DFT results

Formula  Symmetry  Case  Functional  Result
tetraberyllium boride(100) surface  #129  10.0 Å thick film  r2SCAN+D3(BJ)  density of states within about 0.2 eV of the Fermi level 0.107 states/eV per atom
AuBa₂O₂Br  #166  -  r2SCAN+D4  calculated smallest direct gap 2.580 eV